Simulation summary

| Compound | Space group | measured | Theory | Result |
|---|---|---|---|---|
| magnesium dimolybdate | P21/c | - | HSE06 | magnetic moment 0.00 μ_B/atom |
| ordered InSb0.25As0.75 | P21/m | - | r2SCAN+rVV10 | magnetic moment 0.00 μ_B/atom |
| (110)-oriented Ti7Ta2O7N2 surface | Amm2 | - | r²SCAN | surface energy σ 2.01 J/m^2 |
| (20-1)-oriented B-type samarium oxide surface | - | - | the study of adsorption in HSE06 (starting from r2SCAN's structures) | OH adsorption energy (HSE06) 1.63 eV |
| Ca3(PO4)2 | R-3m | Ca3(PO4)2 (β, R3c): Young's modulus = 130 GPa (ceramic, fully dense, ultrasonic) | r²SCAN | shear elastic modulus 49 GPa; Young's modulus 129 GPa |
| ThTe4 | P4/nbm | - | HSE06 | computed band-gap energy 1.05 eV |
| Cu3Ge | P63/mmc | - | r²SCAN | formation enthalpy 0.02 eV per atom |
| MgTi2N3 | P63/mcm | - | r²SCAN | atomic volume 9.6 Å³ per atom |